r²SCAN+rVV10 run on W5N6 (space group P63/mcm) finished: bulk modulus B = 360 GPa
r2SCAN meta-GGA run on BaPdO2 (space group Cmcm) finished: bulk modulus B = 78 GPa
r²SCAN+U run on Mn5Y6CaO18 (space group P21, No. 4) finished: bulk modulus B = 170 GPa
r2SCAN meta-GGA run on Ti5SiSb3 (space group Pnma, No. 62) finished: bulk modulus B = 109 GPa
DFT (PBEsol) run on ScHf4Te4 (space group I4/m) finished: bulk modulus B = 81 GPa
r2SCAN meta-GGA run on PbO (space group P213, No. 198) finished: bulk modulus B = 32 GPa; vs experiment: PbO (phase not stated): bulk modulus 23.1 GPa
r²SCAN+rVV10 run on LiGeO2F (space group Pm, No. 6) finished: bulk modulus B = 161 GPa
r²SCAN+rVV10 run on TiCuCsSeS2 (space group Pnma, No. 62) finished: bulk modulus B = 34 GPa
r2SCAN meta-GGA run on ZnMg2O3 (space group P-3m1, No. 164) finished: bulk modulus B = 175 GPa
r2SCAN meta-GGA run on OsCaSi2 (space group Cmcm, No. 63) finished: bulk modulus B = 86 GPa
r²SCAN+rVV10 run on BaPtAl (space group R-3m) finished: bulk modulus B = 22 GPa
r2SCAN meta-GGA run on Zr5Sb3O (space group Pnma, No. 62) finished: bulk modulus B = 111 GPa
r2SCAN meta-GGA run on Zr2O3 (space group P-4m2) finished: bulk modulus B = 247 GPa
r2SCAN meta-GGA run on Au17Ag9Nd (space group Imm2, No. 44) finished: bulk modulus B = 126 GPa
DFT (PBEsol) run on GaCo3Sc2 (space group P63/mmc, No. 194) finished: bulk modulus B = 157 GPa
r2SCAN meta-GGA run on BaVO6As (space group P21/c, No. 14) finished: bulk modulus B = 65 GPa